Simulation summary

## ordered Sc0.5In0.25Al0.25N (P4/mmm), (110)-oriented surface, 4.4-Å-thick slab
DFT (r2SCAN) results
electron affinity: 3.2 eV

## Ba4As (Pm-3m), Ge substituting for As, 25% Ge
SCAN+rVV10 results
remark: doubtful
density of states within about 0.4 eV of the Fermi level: 1.021 states/eV per atom